Calculated properties

DFT (r2SCAN) run on Ni6SiS2 (100) (I4mm), 3.5 Å thick film finished: density of states N(E) averaged over approximately EF ± 0.2 eV = 1.042 states/eV per atom
r2SCAN+D3(BJ) run on Hf4NbS10 (hafnium niobium sulfide) (C2/m), 2D sheet, 1-layer-thick film finished: density of states N(E) averaged over approximately EF ± 0.2 eV = 0.308 states/eV per atom